DFT results

[PBEsol] LaRhGa (P63/mmc), (11-20) surface, 8.7 Å film (remark: doubtful: the cells may differ in a second way, such as a distortion that only some of them made, so their differences needn't come from the stated change): E_surf = 1.24 J m-2